compound  case  method  result
gaseous AuMe2(PMe3)  name: dimethyl(trimethylphosphine)gold  ωB97M-V without VV10//ωB97X-D3(BJ)  dipole moment 5.71 D
gaseous AlCl3(NHMe2)  -  PBE0-D3(BJ)  dipole moment 6.52 D; E_HOMO -8.46 eV; calculated energy difference between the LUMO and the HOMO 7.74 eV; E_ZPE 266.7 kJ/mol; S°_298 419 J/(mol K); harmonic wavenumber of the strongest infrared band 562 cm^-1
gaseous MoCl(CO)2(NO)  -  ωB97X-D3(BJ)  dipole moment 0.83 D
rubidium–technetium neutral-atom pair in isolation  lowest electronic state found, positive when Tc carries the partial positive charge  scalar-relativistic r²SCAN  dipole moment μ at an interatomic distance of 2.4 Å -6.18 D; dipole moment μ at an interatomic distance of 2.6 Å -6.16 D; dipole moment μ at an interatomic distance of 2.8 Å -6.24 D